According to AM05, Ba$_{2}$MnZn$_{2}$As$_{2}$O$_{2}$ (I4/mmm, tetragonal) has a density of states within about 0.2 eV of the Fermi level of 0.299 states/eV per atom, a spin polarisation near the Fermi level of -71.07 % and a largest spin moment on one atom of 4.185 μB. At the r²SCAN-L level, BaNbAuAs$_{2}$ (I-4m2, tetragonal) (on the lattice of BaNbNiAs2) shows a density of states within about 0.2 eV of the Fermi level of 0.878 states/eV per atom. At the DFT-LDA level, Cu$_{2}$ZnGeSeSTe$_{2}$ (Cm, monoclinic) (on the lattice of Cu2ZnSiSeSTe2) shows a density of states within about 0.2 eV of the Fermi level of 0.117 states/eV per atom. According to DFT (PBEsol), NbAsS (Immm, orthorhombic) (-1.5% uniaxial strain along [001]) has a density of states within about 0.2 eV of the Fermi level of 0.731 states/eV per atom, an energy relative to the unstrained cell of 1.877 meV/atom and a uniaxial stress, positive in tension of -2.357 GPa. At the BLYP level, TaMo$_{5}$ (P4/mmm, tetragonal) shows a density of states within about 0.2 eV of the Fermi level of 0.611 states/eV per atom. According to DFT (PBEsol), ScZr3 (P-6m2) (on the lattice of YZr3) has a density of states within about 0.2 eV of the Fermi level of 1.176 states/eV per atom, a mean Fermi velocity of 2.165 10⁵ m/s, a Drude plasma energy (mean over directions) of 2.696 eV, a Drude plasma energy (in the basal plane) of 3.010 eV, a Drude plasma energy (along c) of 1.918 eV and a resistivity times mean free path, ρλ (mean over directions) of 21.95 10⁻¹⁶ Ω m². At the MS-PBEl level, CuTaAl$_{6}$ (P4/mmm, tetragonal) (on the lattice of TiTaAl6) shows a density of states within about 0.2 eV of the Fermi level of 0.523 states/eV per atom. According to hybrid DFT (HSE06), Zr$_{2}$MoRh (P4/mmm, tetragonal) (on the lattice of Zr2MoAg) has a density of states within about 0.2 eV of the Fermi level of 0.683 states/eV per atom and a mean Fermi velocity of 4.003 10⁵ m/s. According to DFT (r2SCAN), ReNbB2 (Amm2) has a density of states within about 0.2 eV of the Fermi level of 0.407 states/eV per atom and a mean Fermi velocity of 6.098 10⁵ m/s. At the r²SCAN+D3(BJ) level, indigane (Immm, orthorhombic) shows a density of states within about 0.2 eV of the Fermi level of 0.152 states/eV per atom and a mean Fermi velocity of 3.958 10⁵ m/s. At the r²SCAN+SOC level, Sr$_{3}$PdAl$_{3}$Ge$_{2}$ (P-62m, hexagonal) (on the lattice of Ca3PdAl3Ge2) (remark: doubtful) shows a density of states within about 0.2 eV of the Fermi level of 0.383 states/eV per atom. According to HSEsol, GeSi3C6 (Cm) has a density of states within about 0.2 eV of the Fermi level of 0.107 states/eV per atom.